Calculated properties

According to r²SCAN, Nb2CrFe3 (P63/mmc, no. 194) (uniaxial [0001] strain of +1.2%) (remark: doubtful) has a calculated band gap of 0.00 eV.
According to r²SCAN+rVV10, V2Re2S3Te5 (P3m1, no. 156) (remark: doubtful) has a largest spin moment on one atom of 1.137 μB.
According to HSEsol+SOC, NbIr2Co (Ama2) (on the lattice of WIr2Co) has a density of states within about 0.2 eV of the Fermi level of 0.356 states/eV per atom.
According to HSE06, SrCu3O4 (Cmmm, no. 65) (remark: doubtful) has a calculated band gap of 2.66 eV.
According to HLE16, BaCdMnO4 (Fmm2, no. 42) has a net magnetic moment of 0.00 μB/atom.
According to r²SCAN, RuCo3Rh (R3m, no. 160) has a net magnetic moment of 1.16 μB/atom.
According to PET-OMAD-S (machine-learned potential), W2Ir4CuNi (P4/nmm) (+3% biaxial strain in the (001) plane) has a volume of 14.0 Å³/atom.
According to r²SCAN+D3(BJ)-ATM, C12H16CdN2O8 (C2/m) (at 4.5 GPa) has a calculated band gap of 3.25 eV.
According to WC, Fe2InN (P63/mmc, no. 194) has a calculated band gap of 0.00 eV.
According to PET-OMat-S (machine-learned potential), Ru4PtNi (P3m1, no. 156) has a lowest optical phonon at the zone centre (negative if imaginary) of 64.00 cm⁻¹.
According to PBE0-1/3, Li12As2BiP (Imm2, no. 44) (-3.6% strain along the [010] axis, no transverse cell relaxation) has a calculated band gap of 1.90 eV.
According to PBEsol, RuRhCo2Al4 (I4/mmm, no. 139) ((001) biaxial strain, ε = +0.75%) has a volume of 12.4 Å³/atom.
At the HSE06 level, AgAlS2 (P3m1) (+1% uniaxial strain along [11-20]) shows a mean transverse strain of -0.251 %.
At the PBEsol level, Sr2Ga2Bi (Cmmm, no. 65) ((001) biaxial strain, ε = +2%) shows a density of states within about 0.2 eV of the Fermi level of 0.623 states/eV per atom, an energy relative to the unstrained cell of 4.664 meV/atom and a mean in-plane stress, positive in tension of 0.954 GPa.
At the PBEsol level, V2Pb (I4/mmm, no. 139) (remark: without LO-TO splitting) shows a highest zone-center phonon frequency of 258 cm-1.
According to HSE06, Ba6NiCu (P-31c, no. 163) has a bulk modulus of 12 GPa.
According to rev-vdW-DF2, CuAgC4N6 (Amm2) has a volume of 13.8 Å³/atom.
At the LDA level, PdAl (Cmcm, no. 63) shows a density of states within about 0.2 eV of the Fermi level of 0.374 states/eV per atom and a mean Fermi velocity of 7.823 10⁵ m/s.
At the r²SCAN level, Sr2HfTiSe6 (P4mm, no. 99) (under an applied pressure of 1.5 GPa) shows a volume of 26.1 Å³/atom.
At the MACE-MPA-0 (machine-learned potential) level, Ti2Ni3Cu3 (R32, no. 155) shows a shear modulus (Hill average) of 45.78 GPa, a Young's modulus (Hill average) of 125.4 GPa, an elastic constant C11 of 205.2 GPa, an elastic constant C12 of 119.0 GPa, an elastic constant C13 of 140.4 GPa and an elastic constant C33 of 244.0 GPa.
According to r²SCAN, CaIn2 (P63/mmc, no. 194) ((11-20) biaxial strain, ε = +4.5%) has a strain normal to the (11-20) plane of -2.374 %.
According to PET-OMat-S (machine-learned potential), CrRu3 (Pm-3m, no. 221) has a bulk modulus of 259 GPa.
At the HSE06 level, Zr4Pt4SnGeSi2 (Pm, no. 6) (+2.4% strain along the [001] axis, no transverse cell relaxation) shows a calculated band gap of 1.41 eV.
At the PBEsol level, La2Pd4Al3Si (P-4m2, no. 115) shows a formation energy of -0.87 eV/atom.
According to r²SCAN, La3Zr3Pd8 (R3, no. 146) has a formation energy of -0.72 eV/atom.
According to r²SCAN, Ba4Sn3Ge9 (Cm, no. 8) (uniaxial [001] strain of -1.6%) has a volume of 26.5 Å³/atom.
According to r²SCAN, Hf3Ti3Ni4Zn2 (I4mm) (I4mm order with 78% unlike pairs) has a volume of 15.2 Å³/atom.
According to rev-vdW-DF2, TiSn3SSe7 (Pm) has a formation energy of -0.53 eV/atom.
At the vdW-DF-cx level, CaSnBr4 (C2/m, no. 12) shows a volume of 33.1 Å³/atom.
At the LDA level, carborundum (P3m1, no. 156) (+2% biaxial (11-20) strain at constant perpendicular cell length) shows a calculated band gap of 1.64 eV. In the lab, unstrained SiC (4H, P63mc) shows a band gap of 3.3 eV.
According to MACE-MPA-0 (machine-learned potential), Ga6O (R-3m, no. 166) has an elastic constant C44 of 16.93 GPa, a Poisson's ratio (Hill average) of 0.281, a longitudinal speed of sound in a polycrystal of 3.777 km/s, a transverse speed of sound in a polycrystal of 2.086 km/s and an elastic Debye temperature of 249.9 K.
According to PBEsol, Sr4Hg3Ga (Pmm2) has a density of states within about 0.2 eV of the Fermi level of 0.902 states/eV per atom, a shear modulus (Hill average) of 9.36 GPa, a Young's modulus (Hill average) of 25.39 GPa, a Poisson's ratio (Hill average) of 0.356, a longitudinal speed of sound in a polycrystal of 2.494 km/s and a transverse speed of sound in a polycrystal of 1.179 km/s.